Formula, Functional, Remark, Electron barrier [eV], Hole barrier [eV]
YB6 (110) [Pm-3m]/ThOS (001) [P4/nmm] contact, r²SCAN+rVV10 with HSE06 band edges, this method failed a lab check: a barrier's change between two metals on one substrate, -0.418, 2.27